Simulation summary

At the transition-state theory on HSE06-D3(BJ)//r2SCAN+rVV10 level, the reaction O-Ti(OEt)3* + H → O-Ti(OEt)2* + EtOH (ligand's removal by a hydrogen atom; following O-H* + Ti(OEt)4 → O-Ti(OEt)3* + EtOH; the grafted Ti is bonded to one O of the surface) on OH-terminated α-cristobalite SiO2(101) with 4.9 OH nm⁻² as single silanols (1.63 nm² cell) (remark: not checked against measurements) shows a log10 of the rate of crossing the barrier in s⁻¹ (from the gas at 1 Torr, per free site, 100 °C) of 0.3, a log10 of the rate of crossing the barrier in s⁻¹ (from the gas at 1 Torr, per free site, 200 °C) of 1.2, a log10 of the rate of crossing the barrier in s⁻¹ (from the gas at 1 Torr, per free site, 300 °C) of 1.8 and a log10 of the rate of crossing the barrier in s⁻¹ (from the gas at 1 Torr, per free site, 400 °C) of 2.2. At the transition-state theory on r2SCAN+rVV10 level, the reaction AsH3(g) + Cl* → AsH2* + HCl(g) (exchange with a surface group; the molecule's H atom bonds to the surface group's Cl atom, and the rest of the molecule stays on the surface) at a surface Al atom on otherwise adsorbate-free AlAs(110) (a neighbouring As bears H, 1.36 nm² cell) (remark: not checked against measurements; the barrier may be largely the molecule's release from another site; the products lie above the transition state; the saddle may be that of another motion) shows a log10 of the rate of crossing the barrier in s⁻¹ (from the gas at 1 Torr, per free site, 400 °C) of -4.3, a log10 of the rate of crossing the barrier in s⁻¹ (from the gas at 1 Torr, per free site, 550 °C) of -3.0, a log10 of the rate of crossing the barrier in s⁻¹ (from the gas at 1 Torr, per free site, 700 °C) of -2.1, a log10 of the rate constant of crossing the barrier in s⁻¹ (from the adsorbed state, 400 °C) of -1.2, a log10 of the rate constant of crossing the barrier in s⁻¹ (from the adsorbed state, 550 °C) of 1.4 and a log10 of the rate constant of crossing the barrier in s⁻¹ (from the adsorbed state, 700 °C) of 3.2. At the transition-state theory on RPBE//r2SCAN+rVV10 level, the reaction O-H* + Si2Cl6 → O-Si(SiCl3)Cl2* + HCl (first ligand exchange; SiCl3 = trichlorosilyl) on OH-saturated 4H-SiC(0001) surface, one OH per top Si (0.98 nm² cell) (remark: r2SCAN+rVV10 missed its lab check on barriers; on the hexagonally stacked one of this polytype's two terraces; this method's largest rise lies between other states) shows a log10 of the rate of crossing the barrier in s⁻¹ (from the gas at 1 Torr, per free site, 100 °C) of -38.3, a log10 of the rate of crossing the barrier in s⁻¹ (from the gas at 1 Torr, per free site, 200 °C) of -30.4, a log10 of the rate of crossing the barrier in s⁻¹ (from the gas at 1 Torr, per free site, 300 °C) of -25.2 and a log10 of the rate of crossing the barrier in s⁻¹ (from the gas at 1 Torr, per free site, 400 °C) of -21.5. At the transition-state theory on HSE06-D3(BJ)//r2SCAN+rVV10 level, the etch step (*Ge)2(*GeH)Ge(SH) + HF(g) → (*Ge)2GeF(SH) + *GeH2 (HF breaking the Ge-Ge dimer bond) on Ge(100)-(2×1), with one SH and one H on each dimer, and every SH on the same side of the row (at a site where one Ge atom starts bonded to S at 2.26, Ge at 2.45, Ge at 2.46, Ge at 2.50 Å, 1.28 nm² cell) (remark: r2SCAN+rVV10 missed its lab check on barriers) shows a log10 of the rate of crossing the barrier in s⁻¹ (from the gas at 1 Torr, per free site, 25 °C) of -17.1, a log10 of the rate of crossing the barrier in s⁻¹ (from the gas at 1 Torr, per free site, 250 °C) of -8.4, a log10 of the rate of crossing the barrier in s⁻¹ (from the gas at 1 Torr, per free site, 600 °C) of -3.7, a log10 of the rate constant of crossing the barrier in s⁻¹ (from the adsorbed state, 25 °C) of -14.1, a log10 of the rate constant of crossing the barrier in s⁻¹ (from the adsorbed state, 250 °C) of -2.5 and a log10 of the rate constant of crossing the barrier in s⁻¹ (from the adsorbed state, 600 °C) of 3.6. At the transition-state theory on rev-vdW-DF2//r2SCAN+rVV10 level, the etch step *TiBr2 + HBr(g) → *TiBr2-Br + H (on 1 O), where Br is shared with Ti (HBr splitting its H-Br bond; once the site has reacted with 2 HBr) on bare anatase TiO2(001) (1.28 nm² cell) (remark: not checked against measurements; the reference surface relaxed to a lower form; the surface is metastable, as it has a lower form) shows a log10 of the rate of crossing the barrier in s⁻¹ (from the gas at 1 Torr, per free site, 25 °C) of -10.5, a log10 of the rate of crossing the barrier in s⁻¹ (from the gas at 1 Torr, per free site, 250 °C) of -5.0, a log10 of the rate of crossing the barrier in s⁻¹ (from the gas at 1 Torr, per free site, 600 °C) of -1.9, a log10 of the rate constant of crossing the barrier in s⁻¹ (from the adsorbed state, 25 °C) of -4.1 and a log10 of the rate constant of crossing the barrier in s⁻¹ (from the adsorbed state, 250 °C) of 2.7. At the transition-state theory on RPBE//r2SCAN+rVV10 level, the reaction OH* + MeOH → OMe* + H2O (surface group's replacement) on a-InGaZnO4 surface with an areal OH density of 6.9 × 10¹⁴ cm⁻² (1.16 nm² cell) (remark: not checked against measurements; one patch of a glass that a learned potential made; the barrier may be largely the molecule's release from another site) shows a log10 of the rate of crossing the barrier in s⁻¹ (from the gas at 1 Torr, per free site, 100 °C) of -9.2, a log10 of the rate of crossing the barrier in s⁻¹ (from the gas at 1 Torr, per free site, 200 °C) of -7.3, a log10 of the rate of crossing the barrier in s⁻¹ (from the gas at 1 Torr, per free site, 300 °C) of -6.0, a log10 of the rate of crossing the barrier in s⁻¹ (from the gas at 1 Torr, per free site, 400 °C) of -5.1, a log10 of the rate constant of crossing the barrier in s⁻¹ (from the adsorbed state, 100 °C) of 0.7 and a log10 of the rate constant of crossing the barrier in s⁻¹ (from the adsorbed state, 200 °C) of 2.9. At the transition-state theory on HSE06-D3(BJ)//r2SCAN+rVV10 with a ωB97M-V cluster correction level, the etch step (*Ge)(*Si)GeCl2 + H(g) → (*Ge)GeHCl2 + *Si• (H• breaking the Ge-Si back bond, from the Ge side; once the site has reacted with 1 Cl2) on Si0.5Ge0.5(100)-(2×1):Cl (one Cl per dimer atom) (at a site with one Ge that starts bonded to Cl at 2.18, Cl at 2.27, Si at 2.44 and Ge at 2.52 Å, whose 2.44 Å bond breaks, 1.22 nm² cell) (remark: r2SCAN+rVV10 missed its lab check on barriers; a lower path may exist; for an etchant aimed at that atom, though a free one may go elsewhere; includes the strain of a crowded layer; one random arrangement of the alloy; semilocal DFT tends to lower or remove radicals' barriers) shows a log10 of the rate of crossing the barrier in s⁻¹ (from the gas at 1 Torr, per free site, 25 °C) of 1.9, a log10 of the rate of crossing the barrier in s⁻¹ (from the gas at 1 Torr, per free site, 250 °C) of 3.5 and a log10 of the rate of crossing the barrier in s⁻¹ (from the gas at 1 Torr, per free site, 600 °C) of 4.3. At the transition-state theory on HSE06-D3(BJ)//r2SCAN+rVV10 level, the reaction CH3(g) + H* → CH4(g) (abstraction by a radical) at a surface Si atom on hydrogen-terminated Si(111) surface (1.15 nm² cell) (remark: r2SCAN+rVV10 missed its lab check on barriers) shows a log10 of the rate of crossing the barrier in s⁻¹ (from the gas at 1 Torr, per free site, 400 °C) of 4.2, a log10 of the rate of crossing the barrier in s⁻¹ (from the gas at 1 Torr, per free site, 600 °C) of 4.3, a log10 of the rate of crossing the barrier in s⁻¹ (from the gas at 1 Torr, per free site, 800 °C) of 4.4 and a log10 of the rate of crossing the barrier in s⁻¹ (from the gas at 1 Torr, per free site, 1000 °C) of 4.4. According to transition-state theory on rev-vdW-DF2//r2SCAN+rVV10, the etch step CH3F(g) → CH3 (on 1 O) + F (on 3 La), with the surface's La-O formed (CH3F breaking its C-F bond) on bare hexagonal La2O3(0001) (1.20 nm² cell) (remark: not checked against measurements) has a log10 of the rate of crossing the barrier in s⁻¹ (from the gas at 1 Torr, per free site, 25 °C) of -23.0, a log10 of the rate of crossing the barrier in s⁻¹ (from the gas at 1 Torr, per free site, 250 °C) of -12.1, a log10 of the rate of crossing the barrier in s⁻¹ (from the gas at 1 Torr, per free site, 600 °C) of -6.0, a log10 of the rate constant of crossing the barrier in s⁻¹ (from the adsorbed state, 25 °C) of -18.6, a log10 of the rate constant of crossing the barrier in s⁻¹ (from the adsorbed state, 250 °C) of -5.6 and a log10 of the rate constant of crossing the barrier in s⁻¹ (from the adsorbed state, 600 °C) of 1.4. At the transition-state theory on rev-vdW-DF2//r2SCAN+rVV10 level, the etch step Cl2(g) → Cl (on 1 Ge) + Cl (on 1 O) (Cl2 breaking its Cl-Cl bond) on bare rutile GeO2(110) (1.07 nm² cell) (remark: not checked against measurements; sensitive to the slab's thickness) shows a log10 of the rate of crossing the barrier in s⁻¹ (from the gas at 1 Torr, per free site, 25 °C) of -1.9, a log10 of the rate of crossing the barrier in s⁻¹ (from the gas at 1 Torr, per free site, 250 °C) of -0.4, a log10 of the rate of crossing the barrier in s⁻¹ (from the gas at 1 Torr, per free site, 600 °C) of 0.5, a log10 of the rate constant of crossing the barrier in s⁻¹ (from the adsorbed state, 25 °C) of -0.1, a log10 of the rate constant of crossing the barrier in s⁻¹ (from the adsorbed state, 250 °C) of 4.9 and a log10 of the rate constant of crossing the barrier in s⁻¹ (from the adsorbed state, 600 °C) of 7.5. According to transition-state theory on RPBE//r2SCAN+rVV10, the reaction O-H* + BF3 → O-BF2* + HF (first ligand exchange) on α-Al2O3(0001) hydroxylated to 15.3 bridging OH/nm² (1.37 nm² cell) (remark: r2SCAN+rVV10 missed its lab check on barriers; a higher saddle may lie on the way) has a log10 of the rate of crossing the barrier in s⁻¹ (from the gas at 1 Torr, per free site, 300 °C) of -3.9, a log10 of the rate of crossing the barrier in s⁻¹ (from the gas at 1 Torr, per free site, 400 °C) of -3.2, a log10 of the rate constant of crossing the barrier in s⁻¹ (from the adsorbed state, 100 °C) of -1.5, a log10 of the rate constant of crossing the barrier in s⁻¹ (from the adsorbed state, 200 °C) of 1.6, a log10 of the rate constant of crossing the barrier in s⁻¹ (from the adsorbed state, 300 °C) of 3.6 and a log10 of the rate constant of crossing the barrier in s⁻¹ (from the adsorbed state, 400 °C) of 5.0. At the transition-state theory on rev-vdW-DF2//r2SCAN+rVV10 level, the ligand transfer F* + SiCl4 → Cl* + SiFCl3, which hands Cl to the added Zn atom (originally bonded to 5 F) on ZnF2(110) with one added ZnF2 unit (1.65 nm² cell) (remark: r2SCAN+rVV10 missed its lab check on barriers; a barrierless path may exist) shows a log10 of the rate of crossing the barrier in s⁻¹ (from the gas at 1 Torr, per free site, 350 °C) of 4.4, a log10 of the rate constant of crossing the barrier in s⁻¹ (from the adsorbed state, 150 °C) of 10.7, a log10 of the rate constant of crossing the barrier in s⁻¹ (from the adsorbed state, 250 °C) of 11.0 and a log10 of the rate constant of crossing the barrier in s⁻¹ (from the adsorbed state, 350 °C) of 11.1. At the transition-state theory on ωB97M-V//r2SCAN+rVV10 level, the reaction PH3(g) + CH3* → PH2* + CH4(g) (exchange with a surface group; the molecule's H atom bonds to the surface group's C atom, and the rest of the molecule stays on the surface) at a surface Al atom on AlSb (110) surface, otherwise clean (a neighbouring Sb bears H, 1.61 nm² cell) (remark: not checked against measurements; the barrier may be largely the molecule's release from another site) shows a log10 of the rate of crossing the barrier in s⁻¹ (from the gas at 1 Torr, per free site, 400 °C) of -2.0, a log10 of the rate of crossing the barrier in s⁻¹ (from the gas at 1 Torr, per free site, 550 °C) of -1.3, a log10 of the rate of crossing the barrier in s⁻¹ (from the gas at 1 Torr, per free site, 700 °C) of -0.8, a log10 of the rate constant of crossing the barrier in s⁻¹ (from the adsorbed state, 400 °C) of 0.9, a log10 of the rate constant of crossing the barrier in s⁻¹ (from the adsorbed state, 550 °C) of 2.9 and a log10 of the rate constant of crossing the barrier in s⁻¹ (from the adsorbed state, 700 °C) of 4.2. At the transition-state theory on r2SCAN+rVV10 level, the ligand transfer F* + GeCl4 → Cl* + GeFCl3, which hands Cl to a top Sn atom (originally bonded to 6 F) on SnF4 (001) (1.65 nm² cell) (remark: this method missed its lab check on barriers) shows a log10 of the rate of crossing the barrier in s⁻¹ (from the gas at 1 Torr, per free site, 150 °C) of -6.6, a log10 of the rate of crossing the barrier in s⁻¹ (from the gas at 1 Torr, per free site, 250 °C) of -5.2, a log10 of the rate of crossing the barrier in s⁻¹ (from the gas at 1 Torr, per free site, 350 °C) of -4.3, a log10 of the rate constant of crossing the barrier in s⁻¹ (from the adsorbed state, 150 °C) of 0.7, a log10 of the rate constant of crossing the barrier in s⁻¹ (from the adsorbed state, 250 °C) of 2.8 and a log10 of the rate constant of crossing the barrier in s⁻¹ (from the adsorbed state, 350 °C) of 4.2. At the transition-state theory on RPBE//r2SCAN+rVV10 level, the ligand transfer F* + SOCl2 → Cl* + SOFCl, which hands Cl to a top Zr atom (originally bonded to 6 F) on β-phase ZrF4(-111) (1.80 nm² cell) (remark: r2SCAN+rVV10 missed its lab check on barriers; the barrier may be largely the molecule's release from another site) shows a log10 of the rate of crossing the barrier in s⁻¹ (from the gas at 1 Torr, per free site, 150 °C) of -19.3, a log10 of the rate of crossing the barrier in s⁻¹ (from the gas at 1 Torr, per free site, 250 °C) of -15.6 and a log10 of the rate of crossing the barrier in s⁻¹ (from the gas at 1 Torr, per free site, 350 °C) of -13.1. At the transition-state theory on r2SCAN+rVV10 level, the ligand transfer F* + B(CH3)3 → CH3* + BF(CH3)2, which hands CH3 to a top Zr atom (originally bonded to 5 F and 3 O) on fluorinated m-ZrO2(-111) with 18.0 F/nm² (1.33 nm² cell) (remark: this method missed its lab check on barriers; the starting site has a lower form; the surface is metastable, as it has a lower form) shows a log10 of the rate of crossing the barrier in s⁻¹ (from the gas at 1 Torr, per free site, 150 °C) of -11.8, a log10 of the rate of crossing the barrier in s⁻¹ (from the gas at 1 Torr, per free site, 250 °C) of -9.7, a log10 of the rate of crossing the barrier in s⁻¹ (from the gas at 1 Torr, per free site, 350 °C) of -8.2, a log10 of the rate constant of crossing the barrier in s⁻¹ (from the adsorbed state, 150 °C) of -4.9, a log10 of the rate constant of crossing the barrier in s⁻¹ (from the adsorbed state, 250 °C) of -2.0 and a log10 of the rate constant of crossing the barrier in s⁻¹ (from the adsorbed state, 350 °C) of 0.0. At the transition-state theory on r2SCAN+rVV10 level, the reaction NH2(g) + H* → NH3(g) (abstraction by a radical) at a surface N atom on H-covered GaN(000-1) (H on three top atoms in four, 1.05 nm² cell) (remark: this method missed its lab check on barriers) shows a log10 of the rate of crossing the barrier in s⁻¹ (from the gas at 1 Torr, per free site, 700 °C) of 3.8, a log10 of the rate of crossing the barrier in s⁻¹ (from the gas at 1 Torr, per free site, 900 °C) of 3.8, a log10 of the rate of crossing the barrier in s⁻¹ (from the gas at 1 Torr, per free site, 1100 °C) of 3.8, a log10 of the rate constant of crossing the barrier in s⁻¹ (from the adsorbed state, 700 °C) of 10.3, a log10 of the rate constant of crossing the barrier in s⁻¹ (from the adsorbed state, 900 °C) of 10.6 and a log10 of the rate constant of crossing the barrier in s⁻¹ (from the adsorbed state, 1100 °C) of 10.8. According to transition-state theory on rev-vdW-DF2//r2SCAN+rVV10, the etch step CHF3(g) → CHF2 (on 2 Zr) + F (on 1 Zr) (CHF3 breaking its C-F bond) on ZrN(100) at zero adsorbate coverage (1.36 nm² cell) (remark: not checked against measurements; its electronic state is in doubt) has a log10 of the rate of crossing the barrier in s⁻¹ (from the gas at 1 Torr, per free site, 25 °C) of -1.4, a log10 of the rate of crossing the barrier in s⁻¹ (from the gas at 1 Torr, per free site, 250 °C) of 0.3, a log10 of the rate of crossing the barrier in s⁻¹ (from the gas at 1 Torr, per free site, 600 °C) of 1.5, a log10 of the rate constant of crossing the barrier in s⁻¹ (from the adsorbed state, 25 °C) of 4.5, a log10 of the rate constant of crossing the barrier in s⁻¹ (from the adsorbed state, 250 °C) of 8.3 and a log10 of the rate constant of crossing the barrier in s⁻¹ (from the adsorbed state, 600 °C) of 10.3. According to transition-state theory on rev-vdW-DF2//r2SCAN+rVV10, the ligand transfer F* + SiHCl(CH3)2 → H* + SiFCl(CH3)2, which hands H to a top Hf atom (originally bonded to 5 F and 3 O) on fluorinated m-HfO2(-111) with 18.3 F/nm² (1.31 nm² cell) (remark: r2SCAN+rVV10 missed its lab check on barriers; the products lie above the transition state; the starting site has a lower form; the surface is metastable, as it has a lower form) has a log10 of the rate of crossing the barrier in s⁻¹ (from the gas at 1 Torr, per free site, 150 °C) of -8.6, a log10 of the rate of crossing the barrier in s⁻¹ (from the gas at 1 Torr, per free site, 250 °C) of -7.1, a log10 of the rate of crossing the barrier in s⁻¹ (from the gas at 1 Torr, per free site, 350 °C) of -6.0, a log10 of the rate constant of crossing the barrier in s⁻¹ (from the adsorbed state, 150 °C) of -1.5, a log10 of the rate constant of crossing the barrier in s⁻¹ (from the adsorbed state, 250 °C) of 1.0 and a log10 of the rate constant of crossing the barrier in s⁻¹ (from the adsorbed state, 350 °C) of 2.7. At the transition-state theory on r2SCAN+rVV10 level, the reaction Ga(CH3)3(g) → Ga(CH3)2* + CH3* (dissociative adsorption) at the two atoms of one dimer (bare As and bare As) on clean β2(2×4) reconstruction of InAs(001) (the dimer is a top one, 2.96 nm² cell) (remark: this method missed its lab check on barriers) shows a log10 of the rate of crossing the barrier in s⁻¹ (from the gas at 1 Torr, per free site, 400 °C) of -3.8, a log10 of the rate of crossing the barrier in s⁻¹ (from the gas at 1 Torr, per free site, 550 °C) of -2.9, a log10 of the rate of crossing the barrier in s⁻¹ (from the gas at 1 Torr, per free site, 700 °C) of -2.3, a log10 of the rate constant of crossing the barrier in s⁻¹ (from the adsorbed state, 400 °C) of 3.7, a log10 of the rate constant of crossing the barrier in s⁻¹ (from the adsorbed state, 550 °C) of 5.4 and a log10 of the rate constant of crossing the barrier in s⁻¹ (from the adsorbed state, 700 °C) of 6.6. According to transition-state theory on rev-vdW-DF2//r2SCAN+rVV10, the reaction N2H4(g) → N2H3* + H* (dissociative adsorption; N2H3 goes to the Al atom and H to the N atom) at two bonded surface atoms (bare Al and bare N) on clean AlN(11-20) (1.07 nm² cell) (remark: r2SCAN+rVV10 missed its lab check on barriers) has a log10 of the rate of crossing the barrier in s⁻¹ (from the gas at 1 Torr, per free site, 1100 °C) of 4.1, a log10 of the rate of crossing the barrier in s⁻¹ (from the gas at 1 Torr, per free site, 1350 °C) of 3.8, a log10 of the rate of crossing the barrier in s⁻¹ (from the gas at 1 Torr, per free site, 1600 °C) of 3.6, a log10 of the rate constant of crossing the barrier in s⁻¹ (from the adsorbed state, 1100 °C) of 8.0, a log10 of the rate constant of crossing the barrier in s⁻¹ (from the adsorbed state, 1350 °C) of 8.9 and a log10 of the rate constant of crossing the barrier in s⁻¹ (from the adsorbed state, 1600 °C) of 9.6. At the transition-state theory on HSE06-D3(BJ)//r2SCAN+rVV10 level, the etch step CCl4(g) → CCl3 (near the surface, with no covalent bond to it) + Cl (on 1 In) (CCl4 breaking its C-Cl bond) on InP(110) at zero adsorbate coverage (1.47 nm² cell) (remark: not checked against measurements) shows a log10 of the rate of crossing the barrier in s⁻¹ (from the gas at 1 Torr, per free site, 25 °C) of -2.9, a log10 of the rate of crossing the barrier in s⁻¹ (from the gas at 1 Torr, per free site, 250 °C) of -0.6, a log10 of the rate of crossing the barrier in s⁻¹ (from the gas at 1 Torr, per free site, 600 °C) of 0.9, a log10 of the rate constant of crossing the barrier in s⁻¹ (from the adsorbed state, 25 °C) of -1.0, a log10 of the rate constant of crossing the barrier in s⁻¹ (from the adsorbed state, 250 °C) of 5.1 and a log10 of the rate constant of crossing the barrier in s⁻¹ (from the adsorbed state, 600 °C) of 8.3. At the transition-state theory on r2SCAN+rVV10 level, the ligand transfer F* + SiHCl(CH3)2 → H* + SiFCl(CH3)2, which hands H to a top Al atom (originally bonded to 4 F and 2 O) on amorphous AlOF (1.39 nm² cell) (remark: this method missed its lab check on barriers; a lower path may exist; one site of one small amorphous model; the barrier may be largely the molecule's release from another site; the starting site has a lower form) shows a log10 of the rate of crossing the barrier in s⁻¹ (from the gas at 1 Torr, per free site, 150 °C) of -11.9, a log10 of the rate of crossing the barrier in s⁻¹ (from the gas at 1 Torr, per free site, 250 °C) of -9.7, a log10 of the rate of crossing the barrier in s⁻¹ (from the gas at 1 Torr, per free site, 350 °C) of -8.1, a log10 of the rate constant of crossing the barrier in s⁻¹ (from the adsorbed state, 150 °C) of -9.6, a log10 of the rate constant of crossing the barrier in s⁻¹ (from the adsorbed state, 250 °C) of -5.5 and a log10 of the rate constant of crossing the barrier in s⁻¹ (from the adsorbed state, 350 °C) of -2.8. According to transition-state theory on rev-vdW-DF2//r2SCAN+rVV10, the reaction SiH4 → SiH3* + H* (dissociative adsorption) on uncovered Al(111) surface (1.10 nm² cell) (remark: r2SCAN+rVV10 missed its lab check on barriers; a barrierless path may exist; a higher saddle may lie on the way) has a log10 of the rate of crossing the barrier in s⁻¹ (from the gas at 1 Torr, per free site, 100 °C) of -3.6, a log10 of the rate of crossing the barrier in s⁻¹ (from the gas at 1 Torr, per free site, 200 °C) of -2.2, a log10 of the rate of crossing the barrier in s⁻¹ (from the gas at 1 Torr, per free site, 300 °C) of -1.2, a log10 of the rate of crossing the barrier in s⁻¹ (from the gas at 1 Torr, per free site, 400 °C) of -0.5, a log10 of the rate constant of crossing the barrier in s⁻¹ (from the adsorbed state, 100 °C) of 2.3 and a log10 of the rate constant of crossing the barrier in s⁻¹ (from the adsorbed state, 200 °C) of 4.1. At the transition-state theory on RPBE//r2SCAN+rVV10 level, the reaction Sb(CH3)3(g) → Sb(CH3)2* + CH3* (dissociative adsorption; Sb(CH3)2 goes to the Ga atom and CH3 to the As atom) at two bonded surface atoms (bare Ga and bare As) on adsorbate-free GaAs(111)A in its (2×2) phase (1.66 nm² cell) (remark: r2SCAN+rVV10 missed its lab check on barriers; a structure isn't fully relaxed) shows a log10 of the rate of crossing the barrier in s⁻¹ (from the gas at 1 Torr, per free site, 400 °C) of -17.5, a log10 of the rate of crossing the barrier in s⁻¹ (from the gas at 1 Torr, per free site, 550 °C) of -14.0 and a log10 of the rate of crossing the barrier in s⁻¹ (from the gas at 1 Torr, per free site, 700 °C) of -11.5. At the transition-state theory on rev-vdW-DF2//r2SCAN+rVV10 level, the reaction H2O → OH* + H* (dissociative adsorption) on bare TiN(100) (1.16 nm² cell) (remark: r2SCAN+rVV10 missed its lab check on barriers; its electronic state is in doubt) shows a log10 of the rate of crossing the barrier in s⁻¹ (from the gas at 1 Torr, per free site, 200 °C) of 4.7, a log10 of the rate of crossing the barrier in s⁻¹ (from the gas at 1 Torr, per free site, 300 °C) of 4.3, a log10 of the rate of crossing the barrier in s⁻¹ (from the gas at 1 Torr, per free site, 400 °C) of 4.0, a log10 of the rate constant of crossing the barrier in s⁻¹ (from the adsorbed state, 100 °C) of 8.2, a log10 of the rate constant of crossing the barrier in s⁻¹ (from the adsorbed state, 200 °C) of 9.0 and a log10 of the rate constant of crossing the barrier in s⁻¹ (from the adsorbed state, 300 °C) of 9.5. According to transition-state theory on RPBE//r2SCAN+rVV10, the etch step Br2(g) → Br (on 1 O) + Br (on 1 Ti) (Br2 breaking its Br-Br bond) on TiO2 termination of the clean tetragonal SrTiO3(001) surface (1.21 nm² cell) (remark: not checked against measurements; a lower path may exist) has a log10 of the rate of crossing the barrier in s⁻¹ (from the gas at 1 Torr, per free site, 25 °C) of -5.3, a log10 of the rate of crossing the barrier in s⁻¹ (from the gas at 1 Torr, per free site, 250 °C) of -2.4, a log10 of the rate of crossing the barrier in s⁻¹ (from the gas at 1 Torr, per free site, 600 °C) of -0.8, a log10 of the rate constant of crossing the barrier in s⁻¹ (from the adsorbed state, 25 °C) of 3.1 and a log10 of the rate constant of crossing the barrier in s⁻¹ (from the adsorbed state, 250 °C) of 7.0. At the transition-state theory on RPBE//r2SCAN+rVV10 level, the etch step (*N)2Si(OH)2 + HF(g) → (*N)SiF(OH)2 + *NH (HF breaking the Si-N back bond; once the site has reacted with 1 H2O; the site also has a dative bond to *NH2) on β-Si3N4(0001) with 6.0 NH2 and 6.0 NH per nm² (1.50 nm² cell) (remark: r2SCAN+rVV10 missed its lab check on barriers; a higher saddle may lie on the way; a lower path may exist; includes the relief of any strain from the step before) shows a log10 of the rate of crossing the barrier in s⁻¹ (from the gas at 1 Torr, per free site, 250 °C) of -7.3, a log10 of the rate of crossing the barrier in s⁻¹ (from the gas at 1 Torr, per free site, 600 °C) of -3.3, a log10 of the rate constant of crossing the barrier in s⁻¹ (from the adsorbed state, 25 °C) of -13.1, a log10 of the rate constant of crossing the barrier in s⁻¹ (from the adsorbed state, 250 °C) of -2.1 and a log10 of the rate constant of crossing the barrier in s⁻¹ (from the adsorbed state, 600 °C) of 3.9. According to transition-state theory on ωB97M-V//r2SCAN+rVV10, the ligand transfer F* + SiHCl(CH3)2 → Cl* + SiHF(CH3)2, which hands Cl to a top Ca atom (originally bonded to 7 F) on CaF2 (111) (1.52 nm² cell) (remark: r2SCAN+rVV10 missed its lab check on barriers; a barrierless path may exist; a lower path may exist) has a log10 of the rate of crossing the barrier in s⁻¹ (from the gas at 1 Torr, per free site, 150 °C) of -3.0, a log10 of the rate of crossing the barrier in s⁻¹ (from the gas at 1 Torr, per free site, 250 °C) of -2.4, a log10 of the rate of crossing the barrier in s⁻¹ (from the gas at 1 Torr, per free site, 350 °C) of -1.9, a log10 of the rate constant of crossing the barrier in s⁻¹ (from the adsorbed state, 150 °C) of 4.1, a log10 of the rate constant of crossing the barrier in s⁻¹ (from the adsorbed state, 250 °C) of 5.5 and a log10 of the rate constant of crossing the barrier in s⁻¹ (from the adsorbed state, 350 °C) of 6.5. According to transition-state theory on HSE06-D3(BJ)//r2SCAN+rVV10, the reaction SbH3(g) → SbH2* + H* (dissociative adsorption; SbH2 goes to the Ge atom and H to the Sn atom) at the two atoms of one dimer (bare Ge and bare Sn) on 2×1-reconstructed clean Ge(001) (2.56 nm² cell) (remark: r2SCAN+rVV10 missed its lab check on barriers; a barrierless path may exist; a lower path may exist) has a log10 of the rate of crossing the barrier in s⁻¹ (from the gas at 1 Torr, per free site, 300 °C) of 3.3, a log10 of the rate of crossing the barrier in s⁻¹ (from the gas at 1 Torr, per free site, 400 °C) of 3.2, a log10 of the rate of crossing the barrier in s⁻¹ (from the gas at 1 Torr, per free site, 500 °C) of 3.1, a log10 of the rate constant of crossing the barrier in s⁻¹ (from the adsorbed state, 300 °C) of 5.1, a log10 of the rate constant of crossing the barrier in s⁻¹ (from the adsorbed state, 400 °C) of 6.2 and a log10 of the rate constant of crossing the barrier in s⁻¹ (from the adsorbed state, 500 °C) of 7.0. According to transition-state theory on r2SCAN+rVV10, the etch step (*C)3CH + HF(g) → (*C)2CHF + *CH (HF breaking the C-C back bond) on H-covered diamond(111) at 1 monolayer (H : top C = 1:1) (0.88 nm² cell) (remark: this method missed its lab check on barriers) has a log10 of the rate of crossing the barrier in s⁻¹ (from the gas at 1 Torr, per free site, 25 °C) of -89.3, a log10 of the rate of crossing the barrier in s⁻¹ (from the gas at 1 Torr, per free site, 250 °C) of -49.8, a log10 of the rate of crossing the barrier in s⁻¹ (from the gas at 1 Torr, per free site, 600 °C) of -28.7 and a log10 of the rate constant of crossing the barrier in s⁻¹ (from the adsorbed state, 25 °C) of -83.5. According to transition-state theory on rev-vdW-DF2//r2SCAN+rVV10, the reaction O-SnI3* + H2O → O-SnI2(OH)* + HI (co-reactant's ligand exchange; following O-H* + SnI4 → O-SnI3* + HI; the grafted Sn is bonded to two O of the surface; one surface proton has also moved) on hydroxylated wurtzite ZnO(0001), with 5.6 bridging OH per nm² (1.08 nm² cell) (remark: r2SCAN+rVV10 missed its lab check on barriers; other bonds change too; the barrier may be largely the molecule's release from another site; the polar slab has an unscreened field; the saddle may be that of another motion) has a log10 of the rate of crossing the barrier in s⁻¹ (from the gas at 1 Torr, per free site, 300 °C) of -10.3, a log10 of the rate of crossing the barrier in s⁻¹ (from the gas at 1 Torr, per free site, 400 °C) of -8.4, a log10 of the rate constant of crossing the barrier in s⁻¹ (from the adsorbed state, 100 °C) of -21.2, a log10 of the rate constant of crossing the barrier in s⁻¹ (from the adsorbed state, 200 °C) of -13.9, a log10 of the rate constant of crossing the barrier in s⁻¹ (from the adsorbed state, 300 °C) of -9.1 and a log10 of the rate constant of crossing the barrier in s⁻¹ (from the adsorbed state, 400 °C) of -5.7.